Calculated properties

When a Ga atom (bonded to 4 O; 3.90 Å from the defect) at an O vacancy holding one H (charge +1; as H on metal; the missing O was bonded to 1 In and 2 Ga; nearest metals Ga at 1.8 Å, Ga at 1.8 Å, In at 2.2 Å, Zn at 3.4 Å and In at 3.4 Å) in amorphous InGaZnO₄ with a low mass density of 5.53 g cm⁻³ is calculated with LAK on r²SCAN geometries (remark: such values missed their lab check; a learned potential made the glass), the ⁷¹Ga quadrupole coupling constant (C_Q) is 16.2 MHz.